Computed values

Crystal & System & Method & Defect formation energy [eV] \\
\hline
wakefieldite (O$_{4}$VY) & neutral O vacancy, O-rich & r2SCAN & 5.70 \\